Computed values

amorphous indium gallium zinc oxide with an atomic ratio of In:Ga:Zn = 10:1:1, H atom (neighbours In at 1.86 Å (which has 3 O), In at 2.07 Å (5 O); nearest O at 2.54 and 2.64 Å) at an O vacancy with one H 2.5 Å away (charge -1; as H on metal; the missing O was bonded to 2 In and 1 Ga; the metals nearest to the vacant site are In at 1.4 Å, Ga at 1.6 Å, In at 2.2 Å, In at 3.2 Å and In at 3.5 Å) | LAK on r²SCAN geometries (remark: such values missed their lab check, which had only other elements; a learned potential made the glass; metals trap two of the electrons, and in HSE06 such forms are almost never as stable as charge +1) | ²H quadrupole coupling constant C_Q: 0.038 MHz | electric field gradient asymmetry parameter: 0.68
amorphous oxide of In and Zn in the atomic ratio 1:5, H atom (neighbours In at 1.78 Å (which has 5 O); nearest O at 2.61 and 2.73 Å) at interstitial H (charge -1; as H on metal; nearest metals In at 1.8 Å, Zn at 2.7 Å, In at 2.8 Å, Zn at 2.9 Å and Zn at 2.9 Å) | HSE06 on r²SCAN geometries (remark: such values missed their lab check, which had only other elements; a learned potential made the glass; usually not the lowest form at this charge; includes a lasting rearrangement of the glass) | ²H quadrupole coupling constant C_Q: 0.047 MHz | electric field gradient asymmetry parameter: 0.05
amorphous indium gallium zinc oxide with an atomic ratio of In:Ga:Zn = 2:1:3, H atom (neighbours Zn at 1.69 Å (which has 3 O), In at 1.96 Å (5 O); nearest O at 2.78 and 2.80 Å) at an O vacancy holding one H (charge +1; as H on metal; the missing O was bonded to 1 In, 1 Ga and 1 Zn; nearest metals Zn at 1.9 Å, In at 2.2 Å, In at 3.0 Å, Zn at 3.1 Å and Zn at 3.1 Å) | r²SCAN (remark: such values missed their lab check, which had only other elements; a learned potential made the glass; includes a lasting rearrangement of the glass; the sign means little, as η is near 1) | ²H quadrupole coupling constant C_Q: 0.033 MHz | electric field gradient asymmetry parameter: 0.98
amorphous oxide of In and Ga in the atomic ratio 1:2, H atom (neighbours Ga at 1.53 Å (which has 3 O); nearest O at 2.24 and 2.69 Å) at an O vacancy holding one H (charge -1; as H on metal; the missing O was bonded to 3 Ga; nearest metals Ga at 1.6 Å, In at 2.2 Å, Ga at 2.3 Å, Ga at 2.9 Å and Ga at 3.4 Å) | r²SCAN (remark: such values missed their lab check, which had only other elements; a learned potential made the glass; metals trap two of the electrons, and in HSE06 such forms are almost never as stable as charge +1) | ²H quadrupole coupling constant C_Q: 0.083 MHz | electric field gradient asymmetry parameter: 0.06